GGA-PBEsol predicts that Ba2HfO4 (barium hafnium oxide) [I4/mmm] ((110) biaxial strain, ε = +1%) (remark: without LO-TO splitting) has a top optical phonon of 544 cm⁻¹. vdW-DF2 gives NiGaSi2O6 [R3] (R3 order with 46% unlike pairs) a density of states within about 0.4 eV of the Fermi level of 0.311 states/eV per atom, a spin polarisation near the Fermi level of -75.71 % and a largest spin moment on one atom of 1.218 μB. HISS gives carbon dioxide [P4_2/mnm] (under 1 GPa pressure) a computed smallest direct gap of 9.950 eV and a hole mass (harmonic mean over directions) of 2.694 m_e. GGA-PBEsol gives Sc2GaAlN4 (scandium gallium aluminum nitride) [I-4] (uniaxial [110] strain of +3%, laterally clamped) a lowest optical phonon at the zone centre (negative if imaginary) of 220.1 cm⁻¹, a mean electronic relative permittivity of 6.289 and a long-wavelength refractive index (mean over directions) of 2.508. r2SCAN meta-GGA gives Hf2TiVO8 (hafnium titanium vanadium oxide) [Pmm2] (uniaxially strained by +0.8% along [010]) a volume of 12.5 Å³ per atom. PBEsol+D3(BJ) gives dibarium trisilicate [P2_1] (ε_biax = +1.5% in the (001) plane, all other strains zero) a computed smallest direct gap of 4.617 eV. GGA-PBEsol predicts that Ni3P [I-4] (-2.4% uniaxial strain along [001]) has a density of states within about 0.4 eV of the Fermi level of 0.652 states/eV per atom, an energy relative to the unstrained cell of 3.518 meV/atom and a uniaxial stress, positive in tension of -4.372 GPa. As measured, ZnTe (cubic, F-43m) has a band gap of 2.25 eV (300 K). HSE06 hybrid DFT gives ZnTe [P42/mnm] a computed smallest direct gap of 2.427 eV.